An ordered monolayer of the amine C8H19N (R-NH2 → RNH2*, R = octyl) on bare Al(111) (4.84 molecules per nm², 1 per cell) was studied in r2SCAN+rVV10 on rev-vdW-DF2 geometries (remark: not checked against measurements), where its φ (uncoated substrate) equals 4.21 eV.